DFT results

HfSn2SSe5 (P3m1)
functional: LDA
remark: doubtful: it includes the strain energy of another functional's geometry
formation enthalpy: -0.7 eV per atom

CuCo3 (P-6m2)
functional: PBEsol
formation enthalpy: 0.1 eV per atom

ordered Hf$_{0.5}$Zr$_{0.5}$SnAs (I-4m2, #119)
functional: SevenNet-l3i5 (machine-learned potential)
formation enthalpy: -0.6 eV per atom

Ca1 Cu3 Si2 (P6/mmm, #191)
functional: SevenNet-l3i5 (machine-learned potential)
formation enthalpy: -0.3 eV per atom

Fe6 In1 Sb1 (P4/mmm, #123)
functional: SCAN+rVV10
remark: doubtful: it includes the strain energy of another functional's geometry
formation enthalpy: 0.1 eV per atom

Au1 Sb4 (I4$_1$/a, #88)
functional: SCAN+rVV10
remark: doubtful: it includes the strain energy of another functional's geometry
formation enthalpy: 0.1 eV per atom

Ag1 Cu2 Rh1 (Pmm2, #25)
functional: PET-OMAD-S (machine-learned potential)
formation enthalpy: 0.1 eV per atom

anatase-type zirconium oxide (I4$_1$/amd, #141)
functional: r²SCAN
formation enthalpy: -3.8 eV per atom
observed: ZrO2 (phase not stated): formation enthalpy -1097 kJ/mol (298 K)

YbGa2P2 (P-3m1)
functional: PBEsol
formation enthalpy: -0.5 eV per atom

Cd4SSeTe2 (P-4m2)
functional: SevenNet-l3i5 (machine-learned potential)
formation enthalpy: -0.5 eV per atom

Hf2 Ni3 Si4 (P-3m1, #164)
functional: AM05
formation enthalpy: -0.5 eV per atom

Au1 Cd2 In1 Se4 (Cm, #8)
functional: r²SCAN
formation enthalpy: -0.6 eV per atom

germanium(IV) selenide (GeSe$_2$) (P-3m1, #164)
functional: optB88-vdW
remark: doubtful: it includes the strain energy of another functional's geometry
formation enthalpy: -0.1 eV per atom
observed: GeSe2 (phase not stated): formation enthalpy -93.2 kJ/mol, or -0.32198 eV/atom (298.15 K)

Ni3In2 (P-3m1)
functional: PBEsol
formation enthalpy: 0.0 eV per atom

tantalum diarsenide (TaAs$_2$) (C2/m, #12)
functional: PET-OMat-S+D3(BJ) (machine-learned potential)
formation enthalpy: -0.5 eV per atom

Ga1 Pt2 Pu2 (P4/mbm, #127)
functional: LDA
remark: not the ground state
formation enthalpy: -0.7 eV per atom